Task: estimate the r2SCAN+U+rVV10 result for rhombohedral NaBi₂FeO₆ in R3.
Answer: density 7.39 g/cm³ and energy above competing phases 28 meV/atom

Task: estimate the PET-MAD, on structures that it relaxed and DFT didn't result for the (011) face of orthorhombic Y₂CoAl in Pnma (remark: on (011), C next to Y, H to Co and Y).
Answer: barrier to splitting gaseous CH4 by a learned potential, which relaxed the structures 0.73 eV, barrier to splitting adsorbed CH4 by a learned potential, which relaxed the structures 0.92 eV, transition-state energy for splitting CH4 by a learned potential, which relaxed the structures 0.73 eV and energy of CH4's fragments side by side by a learned potential, which relaxed the structures -0.38 eV